DFT results

With HISS, we obtain for the Ga vacancy near the interface between Al2O3 and Ga-terminated GaAs(001) (6.1 Å into the GaAs from interface 1, the upper cation-terminated (001) face of GaAs against Al2O3, at a site bonded to 4 As) (remark: one site in one model; a metastable level in HSE06; the defect moves or rebonds away from this site; not converged with the cell's size; a broken-symmetry spin state; the same calculation in HSE06 missed its lab check) an Et − Ev (0/-1), GaAs of 0.28 eV.